Simulation summary

Cu2KTe2 (No. 139) by DFT (r2SCAN) → phonon-limited electrical resistivity at 300 K in the lowest-resistivity direction 25.19 uOhm cm, ratio of the largest to the smallest principal resistivity 17.23, r2SCAN electron-phonon resistivity at 77 K in the Ziman approximation 7.94 uOhm cm, temperature coefficient of the phonon-limited resistivity at 300 K in r2SCAN 0.343 % per K, electron transport lifetime τ_tr at 300 K (Drude model, r2SCAN) 13.5 fs, ħω_p (r²SCAN) 3.14 eV